r²SCAN run on AgH4Na3 (space group Pmn21, no. 31) finished: enthalpy of formation = -0.17 eV atom⁻¹
r²SCAN run on GaIn4Sn4 (space group P2/m, no. 10) finished: enthalpy of formation = 0.08 eV atom⁻¹
r²SCAN run on Fe5Pt (space group Cmmm, no. 65) finished: enthalpy of formation = -0.13 eV atom⁻¹
r²SCAN run on Pt2RuY3 (space group P4/mmm, no. 123) finished: enthalpy of formation = -0.99 eV atom⁻¹
r²SCAN run on BaCe2N4Zn (space group Cmcm, no. 63) finished: enthalpy of formation = -1.24 eV atom⁻¹
r²SCAN run on Ir2Pt3 (space group R-3m, no. 166) finished: enthalpy of formation = 0.01 eV atom⁻¹
r²SCAN run on Au2Mg3Sr (space group P6/mmm, no. 191) finished: enthalpy of formation = -0.57 eV atom⁻¹
r²SCAN run on Nb4TaW4 (space group I4/mmm, no. 139) finished: enthalpy of formation = -0.06 eV atom⁻¹